Si: the Si(001) surface with 1 O, 1 Si and 1 H added, structure 4787f5 by PBEsol → E_rel (start = 0) -0.11 eV